[EAM (force field)] trigonal TaWMo(11-20) (P3m1, No. 156), 11.3 Å slab: surface energy σ = 2.29 J/m2
[PBE+D3(BJ)] rhombohedral Si2CGe (R3m, No. 160), neutral antisite silicon on the carbon sublattice (next to 3 Ge and 1 Si), supercell of 32 atoms: D(E) averaged from about 0.4 eV below to about 0.4 eV above EF = 0.150 states/eV per atom
[DFT-PBEsol] tetragonal AlAs (aluminum arsenide) (I-4m2, No. 119), neutral arsenic-site vacancy, -1% biaxial (001) strain, 32-atom supercell, Al-rich conditions: formation energy = 2.85 eV
[rev-vdW-DF2] rhombohedral GeSb2SeTe3 (R3m, No. 160), free-standing 2D crystal, 1-layer slab: electron effective mass = 0.10 m_0